- V_O–2H complex near the interface of a-SiO2 on a-InGaZnO4, 2.2 Å into the amorphous InGaZnO4 from interface 1: HSE06 (remark: one site in one model; a lower structure may be missing; the passivant doesn't stay bonded at the defect; not checked against measurements) total binding energy with respect to 2 isolated H atoms (positive = stable), with the charge state held at +2 5.41 eV
- an O vacancy with added 2 H near the interface of amorphous HfO2 on amorphous InGaZn4O7, 1.8 Å into the amorphous InGaZn4O7 from interface 1: r2SCAN (remark: one site in one model; a lower structure may be missing; the passivant doesn't stay bonded at the defect; not checked against measurements) binding energy of 2 H relative to free atoms (positive = bound), with the Fermi level at the valence band maximum of amorphous InGaZn4O7 8.71 eV, E_b relative to 2 free H atoms (positive if bound), E_F at midgap of a-InGaZn4O7 7.39 eV, energy required to remove 2 H as free atoms, with E_F at the CBM of amorphous InGaZn4O7 6.07 eV
- an O vacancy with added 2 H near the interface of amorphous Al2O3 on amorphous InGaZnO4, 1.4 Å into the amorphous Al2O3 from interface 2: HISS (remark: one site in one model; a nearby site is lower; a lower state of another sort isn't counted; a lower structure may be missing; the passivant doesn't stay bonded at the defect; includes a wider rearrangement of the stack; an unsure charge correction; not checked against measurements) binding energy of 2 H relative to free atoms (positive = bound), with the Fermi level at the valence band maximum of amorphous InGaZnO4 11.65 eV, E_b relative to 2 free H atoms (positive if bound), E_F at midgap of a-InGaZnO4 8.09 eV
- an O vacancy with added 2 H near the interface of amorphous Al2O3 on amorphous InGa3Zn2O8, 4.9 Å into the amorphous InGa3Zn2O8 from interface 1: HISS (remark: one site in one model; a lower structure may be missing; the passivant doesn't stay bonded at the defect; a nearby site is lower; a lower state of another sort isn't counted; includes a wider rearrangement of the stack; an unsure charge correction; not checked against measurements) binding energy of 2 H relative to free atoms (positive = bound), with the Fermi level at the valence band maximum of amorphous InGa3Zn2O8 12.02 eV, E_b relative to 2 free H atoms (positive if bound), E_F at midgap of a-InGa3Zn2O8 8.21 eV